First-principles data

## Ca2CuGa3Al4 (C222), Ge substitutional on Ga (5-fold site), on 1 of 9 sublattice sites
r2SCAN results
substitution energy: 0.13 eV

## Ti2Rh (I4/mmm), (1 1 0) facet, 8.6 Å thick film
PBEsol results
surface energy: 2.36 J/m²